Calculated properties

a-SiO2 slab with 4.1 surface OH per nm², H2 adsorbed on a full inhibitor layer of butyltrihydroxysilane (bound by Si(nBu)(OH)3 + H* → SiC4H11O2* + H2O; 2.8 per nm²), lateral cell area 1.45 nm², under 10 Pa of gas | transition-state theory on r²SCAN+rVV10 (remark: this method missed its lab check on layers' densities and losses; one patch of a glass that a learned potential made; the slab has a lower form) | log10 of the equilibrium fractional coverage by the intact molecule, ignoring reactions (250 °C): -7.6
pristine TiN(100), Co(CO)3(NO) adsorbed, lateral cell area 1.16 nm², under 10 Pa of gas | transition-state theory on rev-vdW-DF2//r²SCAN+rVV10 (remark: not checked against measurements; its electronic state is in doubt; the adsorbed molecule has a nearly broken bond) | log10 of the equilibrium fractional coverage by the intact molecule, ignoring reactions (250 °C): 0.0
clean W(110), tetrakis(ethylmethylamido)hafnium adsorbed on a full inhibitor layer of aniline (bound by aniline → C6H6N* + ½ H2; 2.7 per nm²), lateral cell area 1.48 nm², under 10 Pa of gas | transition-state theory on rev-vdW-DF2//r²SCAN+rVV10 (remark: not checked against measurements; with estimated vibrations) | log10 of the equilibrium fractional coverage by the intact molecule, ignoring reactions (250 °C): -9.0
clean Ru(0001), tricarbonyl(trimethylenemethane)ruthenium adsorbed on a full inhibitor layer of FC6H4NH2 (bound by FC6H4NH2 → C6H5NF* + ½ H2; 2.5 per nm²), less one molecule per cell,, lateral cell area 1.57 nm², under 10 Pa of gas | transition-state theory on rev-vdW-DF2//r²SCAN+rVV10 (remark: not checked against measurements; it binds more strongly between the inhibitors; with estimated vibrations) | log10 of the equilibrium fractional coverage by the intact molecule, ignoring reactions (250 °C): -11.8
Si(100)-(2×1), with one OH and one H on each dimer, and every OH on the same side of the row, MoCl5 adsorbed on a full inhibitor layer of (dimethylamino)trimethylsilane (bound by SiMe3(NMe2) + H* → SiC3H9* + C2H7N; 3.4 per nm²), less one molecule per cell,, 1.18 nm² cell, gas at 10 Pa | transition-state theory on rev-vdW-DF2//r²SCAN+rVV10 (remark: not checked against measurements; an electron may have moved between the precursor and the surface; with estimated vibrations) | log10 of the equilibrium fractional coverage by the intact molecule, ignoring reactions (400 °C): -5.6
clean Cu(111), bis(acetylacetonato)dicarbonylruthenium adsorbed on a full inhibitor layer of aniline (bound by aniline → C6H6N* + ½ H2; 5.4 per nm²), lateral cell area 1.48 nm², under 10 Pa of gas | transition-state theory on optB88-vdW//r²SCAN+rVV10 (remark: not checked against measurements; with estimated vibrations) | log10 of the equilibrium fractional coverage by the intact molecule, ignoring reactions (250 °C): -8.9
amorphous Si3N4 with F and NH surface densities of 4.3 and 4.3 nm⁻², respectively, (1-ethyl-1,4-cyclohexadiene)(ethylbenzene)ruthenium adsorbed, lateral cell area 1.16 nm², under 10 Pa of gas | transition-state theory on optB88-vdW//r²SCAN+rVV10 (remark: not checked against measurements; crowded by its periodic images; one patch of a glass that a learned potential made; the slab has a lower form) | log10 of the equilibrium fractional coverage by the intact molecule, ignoring reactions (250 °C): -3.6
a-HfO2 with 6.7 F/nm², tricarbonyl(trimethylenemethane)ruthenium adsorbed, lateral cell area 1.19 nm², under 10 Pa of gas | transition-state theory on HSE06-D3(BJ)//r²SCAN+rVV10 (remark: not checked against measurements; one patch of a glass that a learned potential made; the slab has a lower form) | log10 of the equilibrium fractional coverage by the intact molecule, ignoring reactions (250 °C): -3.6